Crystal, Space group, System, Method, Remark, Result
diamond cubic elemental silicon, #227, "Na_Si, using elemental reference phases for the atomic chemical potentials", HSE06, not checked against measurements, "E_f(q = +2, E_F = E_VBM) 3.69 eV"
single W adatom on Al(111) with 0.25 ML Mg substituted into the top layer, -, -, r²SCAN+rVV10, "the adatom is metastable, as it's lower once it enters or rearranges the surface; functionals disagree on its spin; the added element's arrangement is assumed", "nearest Al neighbor distance at the minimum-energy binding site 2.47 Å; perpendicular height over the clean surface's highest atom, in the most favorable site 1.34 Å; unsigned Hirshfeld spin moment of the adatom in its ground-state adsorption site 1.38 μB"
amorphous Ta2O5 with 4.7 OH per nm², -, "C atom (bonded to 3 H and C) of intact adsorbed EtOH, coverage 0.79 per nm²", r²SCAN ΔSCF on r²SCAN+rVV10 geometries, "not checked against measurements; one small patch, and a learned potential made the glass; the surface is metastable, as it has a lower form", carbon 1s core-level binding-energy shift relative to C bonded to 3 H and C in ethanol vapour -0.80 eV; initial-state part of the C 1s shift (relative to C bonded to 3 H and C in gaseous EtOH) 0.29 eV; final-state (screening) part of the C 1s shift (relative to C bonded to 3 H and C in gaseous EtOH) -1.09 eV
hydroxylated m-HfO₂(1̄11) with terminal and bridging OH coverages of 2.3 and 2.3 nm⁻², -, "surface O atom (bonded to Hf, and to Sn of the adsorbate; accepting an H bond from O; level with the adsorbate-free surface's top heavy atom) beside the adsorbed product of the step O-Sn(NMe2)3* + H2O → O-Sn(NMe2)2(OH)* + HNMe2 (earlier: Sn(NMe2)4 binds at O-H and loses NMe2 as HNMe2), θ = 0.76 nm⁻²", r²SCAN+rVV10, the product may have lower forms, internuclear distance of the oxygen-hafnium bond 2.04 Å; interatomic distance of the O-Sn bond (substrate to adsorbate) 1.96 Å; d(H···A) of the H-bond accepted from O 1.79 Å